At the rev-vdW-DF2//r²SCAN+rVV10 level, the etch step (*O)2SiF2 + H(g) → (*O)SiF2• + *OH (H• breaking the Si-O back bond, from the O side; once the site has reacted with 1 HF) on noncrystalline SiO₂ surface with 4.1 OH per 100 Å² (at a site with one Si that starts bonded to F at 1.57, F at 1.58, O at 1.60 and O at 1.61 Å, whose 1.61 Å bond breaks, 1.45 nm² cell) (remark: not checked against measurements; one patch of a glass that a learned potential made; one site of one small amorphous model; the surface is metastable, as it has a lower form) shows an adsorption energy before reaction (negative if bound) of -0.11 eV.